Simulation summary

Compound	Space group	Theory	Result	experiment
tetragonal potassium borohydride	-	revPBE+D3	enthalpy of formation -0.4 eV per atom	KBH4 (Fm-3m): formation enthalpy -54.7 kcal/mol (298 K, solution calorimetry)
hexagonal niobium disilicide	-	DFT-HSE06	lattice constant a 4.778 angstrom; c 6.566 angstrom	a = 4.819, c = 6.592 Å (hexagonal)
cubic BaSnO3	Pm-3m	r2SCAN+rVV10	orientation-averaged shear modulus G 106 GPa; E_iso 261 GPa; polycrystalline Poisson's ratio ν 0.235; C11 304 GPa; C12 93.7 GPa; C13 93.7 GPa	shear modulus 99.9 GPa (cubic, ceramic, 298 K, about 95% dense), Young's modulus 244 GPa (cubic, ceramic, 298 K, about 95% dense), Poisson's ratio 0.22 (cubic, ceramic, 298 K, about 95% dense, derived from measured E and G)
Sr2ZnSn2OS6	P-421m	BEEF-vdW	enthalpy of formation -1.3 eV per atom	-